Simulation summary

Ba3HBr5 in Amm2 by r2SCAN+rVV10 -> magnetic moment 0.00 μB per atom
ZnHgPd2 in I4/mmm by GGA-PBEsol -> magnetic moment 0.00 μB per atom
chalcopyrite silver gallium diselenide in I-42d by HSE06 hybrid DFT -> magnetic moment 0.00 μB per atom
Ba2In in Pnma by r2SCAN meta-GGA (remark: the magnetic order is undecided) -> magnetic moment 0.17 μB per atom
OsGa2 in I4/mmm by r2SCAN meta-GGA -> magnetic moment 0.00 μB per atom
CuLi2P2 in Immm by r2SCAN meta-GGA -> magnetic moment 0.00 μB per atom
Be2SiC2 in P4_2/nmc by r2SCAN meta-GGA -> magnetic moment 0.00 μB per atom
NaCu5S3 in P6322 by r2SCAN meta-GGA -> magnetic moment 0.00 μB per atom
disodium tungstate (Na2WO4) in C2/c by r2SCAN+rVV10 -> magnetic moment 0.00 μB per atom
Li3SbTe8 in I4/mmm by r2SCAN+rVV10 -> magnetic moment 0.00 μB per atom
IrSi3As3 in Cm by r2SCAN+rVV10 -> magnetic moment 0.00 μB per atom
GaAsH2Cl2 in Imm2 by r2SCAN+D4 -> magnetic moment 0.00 μB per atom
La3Po4 in I-43d by r2SCAN+rVV10 -> magnetic moment 0.00 μB per atom
beta-cuprous aluminum chloride by r2SCAN+rVV10 -> magnetic moment 0.00 μB per atom
RhIn3 in P42/mnm by r2SCAN meta-GGA -> magnetic moment 0.00 μB per atom
RhCs3ClF5 in P2_1/m by r2SCAN+rVV10 -> magnetic moment 0.00 μB per atom